Computed values

Crystal	System	Functional	Remark	Result
bare (0001) face of ruthenium	tricarbonyl(trimethylenemethane)ruthenium adsorbed on a full inhibitor layer of benzenethiol (bound by PhSH → C6H5* + S* + ½ H2; 1.9 per nm²), cell footprint 1.57 nm²	transition-state theory on optB88-vdW//r²SCAN+rVV10	not checked against measurements; it binds more strongly between the inhibitors; rates may be too high at low temperature; with estimated vibrations	molecular desorption activation energy from the local Arrhenius slope at 250 °C 0.60 eV; log10 of the first-order rate constant for molecular desorption in s⁻¹ at 150 °C 10.4; log10 of the first-order rate constant for molecular desorption in s⁻¹ at 250 °C 11.8; log10 of the first-order rate constant for molecular desorption in s⁻¹ at 350 °C 12.7
amorphous HfO2 with 6.7 OH per nm²	HfCl4 adsorbed on a full inhibitor layer of ethanol (bound by EtOH + OH* → C2H5O* + H2O; 5.9 per nm²), less one molecule per cell,, 1.19 nm² cell	transition-state theory on ωB97M-V//r²SCAN+rVV10	not checked against measurements; it binds more strongly between the inhibitors; one patch of a glass that a learned potential made; rates may be too high at low temperature; with estimated vibrations	molecular desorption activation energy from the local Arrhenius slope at 250 °C 0.56 eV; log10 of the first-order rate constant for molecular desorption in s⁻¹ at 150 °C 9.8; log10 of the first-order rate constant for molecular desorption in s⁻¹ at 250 °C 11.1; log10 of the first-order rate constant for molecular desorption in s⁻¹ at 350 °C 12.0
non-crystalline SiO2 with 4.1 surface OH groups per square nanometer	AsH3 adsorbed, cell footprint 1.45 nm²	transition-state theory on rev-vdW-DF2//r²SCAN+rVV10	not checked against measurements; one patch of a glass that a learned potential made; the slab has a lower form	molecular desorption activation energy from the local Arrhenius slope at 250 °C 0.28 eV; log10 of the first-order rate constant for molecular desorption in s⁻¹ at 150 °C 11.2; log10 of the first-order rate constant for molecular desorption in s⁻¹ at 250 °C 11.9; log10 of the first-order rate constant for molecular desorption in s⁻¹ at 350 °C 12.3; log10 of the first-order rate constant for molecular desorption in s⁻¹ at 450 °C 12.6
amorphous Al2O3 with 7.2 OH per nm²	MoCl5 adsorbed on a full inhibitor layer of (dimethylamino)trimethylsilane (bound by SiMe3(NMe2) + H* → SiC3H9* + C2H7N; 2.7 per nm²), 1.11 nm² cell	transition-state theory on optB88-vdW//r²SCAN+rVV10	not checked against measurements; one patch of a glass that a learned potential made; the slab has a lower form; with estimated vibrations	molecular desorption activation energy from the local Arrhenius slope at 400 °C 0.74 eV; log10 of the first-order rate constant for molecular desorption in s⁻¹ at 250 °C 9.4; log10 of the first-order rate constant for molecular desorption in s⁻¹ at 400 °C 11.0; log10 of the first-order rate constant for molecular desorption in s⁻¹ at 550 °C 12.0
NH2/NH-terminated amorphous Si3N4 (4.3 NH2/nm², 4.3 NH/nm²)	1-hexene adsorbed, cell footprint 1.16 nm²	transition-state theory on ωB97M-V//r²SCAN+rVV10	not checked against measurements; one patch of a glass that a learned potential made; the slab has a lower form	molecular desorption activation energy from the local Arrhenius slope at 250 °C 0.61 eV; log10 of the first-order rate constant for molecular desorption in s⁻¹ at 150 °C 9.5; log10 of the first-order rate constant for molecular desorption in s⁻¹ at 250 °C 10.9; log10 of the first-order rate constant for molecular desorption in s⁻¹ at 350 °C 11.8; log10 of the first-order rate constant for molecular desorption in s⁻¹ at 450 °C 12.5
bare (110) face of tungsten	MoCl5 adsorbed on a full inhibitor layer of 1-hexyne (bound by BuCCH → C6H9* + ½ H2; 5.4 per nm²), cell footprint 1.48 nm²	transition-state theory on optB88-vdW//r²SCAN+rVV10	not checked against measurements; the adsorbed precursor is ionized, so this holds only at about one per cell; with estimated vibrations	molecular desorption activation energy from the local Arrhenius slope at 400 °C 1.07 eV; log10 of the first-order rate constant for molecular desorption in s⁻¹ at 250 °C 6.5; log10 of the first-order rate constant for molecular desorption in s⁻¹ at 400 °C 8.9; log10 of the first-order rate constant for molecular desorption in s⁻¹ at 550 °C 10.3
bare TiN(100) surface	bis(tert-butylimido)bis(dimethylamido)molybdenum adsorbed on a full inhibitor layer of butanal (bound by butanal → C4H7O* + ½ H2; 5.6 per nm²), less one molecule per cell,, cell footprint 1.78 nm²	transition-state theory on optB88-vdW//r²SCAN+rVV10	not checked against measurements; with estimated vibrations	molecular desorption activation energy from the local Arrhenius slope at 250 °C 0.97 eV; log10 of the first-order rate constant for molecular desorption in s⁻¹ at 150 °C 8.2; log10 of the first-order rate constant for molecular desorption in s⁻¹ at 250 °C 10.4; log10 of the first-order rate constant for molecular desorption in s⁻¹ at 350 °C 11.9
bare (110) face of molybdenum	triethylaluminium adsorbed, cell footprint 1.12 nm²	transition-state theory on r²SCAN+rVV10	-	molecular desorption activation energy from the local Arrhenius slope at 250 °C 2.63 eV; log10 of the pre-exponential for desorption of the adsorbed molecule without reaction, in s⁻¹, at 250 °C 19.9; log10 of the first-order rate constant for molecular desorption in s⁻¹ at 150 °C -11.4; log10 of the first-order rate constant for molecular desorption in s⁻¹ at 250 °C -5.4; log10 of the first-order rate constant for molecular desorption in s⁻¹ at 350 °C -1.4; log10 of the first-order rate constant for molecular desorption in s⁻¹ at 450 °C 1.5
non-crystalline TiO2 with 4.1 surface OH groups per square nanometer	HfCl4 adsorbed on a full inhibitor layer of butylphosphonic acid (bound by BuPO3H2 + OH* → PC4H10O3* + H2O; 3.4 per nm²), cell footprint 1.46 nm²	transition-state theory on optB88-vdW//r²SCAN+rVV10	not checked against measurements; one patch of a glass that a learned potential made; with estimated vibrations	molecular desorption activation energy from the local Arrhenius slope at 250 °C 1.64 eV; log10 of the first-order rate constant for molecular desorption in s⁻¹ at 150 °C -2.1; log10 of the first-order rate constant for molecular desorption in s⁻¹ at 250 °C 1.6; log10 of the first-order rate constant for molecular desorption in s⁻¹ at 350 °C 4.2
Cu native-oxide surrogate, Cu2O(100) with 5.6 bridging OH per square nanometer	MoCl5 adsorbed, cell footprint 1.43 nm²	transition-state theory on r²SCAN+rVV10	not checked against measurements; an electron probably moves on adsorption; includes a rearrangement of the surface	molecular desorption activation energy from the local Arrhenius slope at 250 °C 2.78 eV; log10 of the pre-exponential for desorption of the adsorbed molecule without reaction, in s⁻¹, at 250 °C 17.5; log10 of the first-order rate constant for molecular desorption in s⁻¹ at 150 °C -15.6; log10 of the first-order rate constant for molecular desorption in s⁻¹ at 250 °C -9.3; log10 of the first-order rate constant for molecular desorption in s⁻¹ at 350 °C -5.0; log10 of the first-order rate constant for molecular desorption in s⁻¹ at 450 °C -1.9